Calculated properties

r²SCAN+rVV10 with HSE06 band edges gives a Sb-site vacancy (VSb) in SbAsTeSe₂ (R3m) an E(0/-1) - E_VBM of 0.00 eV, an E_CBM - E(0/-1) of 0.48 eV, an E(-1/-2) - E_VBM of 0.00 eV, an E_CBM - E(-1/-2) of 0.48 eV, an E(-2/-3) - E_VBM of 0.01 eV and an E_CBM - E(-2/-3) of 0.47 eV.
r²SCAN with HSE06 band edges gives antisite Cu on the Ga sublattice (CuGa) in chalcopyrite CGSe (remark: further charges may be stable) a number of unpaired electrons (q = -1) of 1 and a number of unpaired electrons (q = -2) of 0.00.
r²SCAN+rVV10 with HSE06 band edges gives a H interstitial (Hᵢ) in Mg₂Al₂Se₅ (P-3m1) an E(+1/-1) - E_VBM of 0.89 eV and an E_CBM - E(+1/-1) of 1.24 eV.
r²SCAN+rVV10 with HSE06 band edges predicts that a Se-site vacancy (VSe) in 3R-molybdenum(IV) selenide (lattice site 3a (0 0 0.42), growth environment most favourable for its incorporation) has a defect formation energy at the valence band maximum (q = +1) of 2.31 eV, a defect formation energy at the valence band maximum (q = 0) of 1.85 eV, a defect formation energy at the valence band maximum (q = -1) of 2.71 eV and a defect formation energy at the valence band maximum (q = -2) of 3.99 eV.
r²SCAN+rVV10 predicts that Cs2ThBr8 (C2/m) has a computed 1L band gap of 2.68 eV, a computed Eg,dir (monolayer) of 2.73 eV and a computed Eg (monolayer, with SOC) of 2.62 eV.
HSE06 gives a (10-11)-oriented surface of rubidium magnesium trichloride (RbMgCl₃) (P6₃/mmc) (terminated by Rb (out of RbCl), with RbCl₃, RbCl and Mg beneath, from the bulk band edges) an E_vac − E_VBM of 6.93 eV.
r²SCAN with HSE06 band edges predicts that a Sb-site vacancy (VSb) in MgTa₂Ir₃Sb₃ (Cc) (4a position with (x, y, z) = (0.24, 0.08, 0.76)) (remark: further charges may be stable) has a 300 K emission peak width (FWHM) for capture of a VBM hole by the -2 charge state of 0.18 eV.
r²SCAN with HSE06 band edges gives Al on Si's site in H-type La2Si2O7 (P-1) (site 2i at 0.16 0.19 0.41, in the growth that favours it most) a defect formation energy at the valence band maximum (q = +1) of 1.31 eV, a defect formation energy at the valence band maximum (q = 0) of 1.71 eV and a defect formation energy at the valence band maximum (q = -1) of 3.10 eV.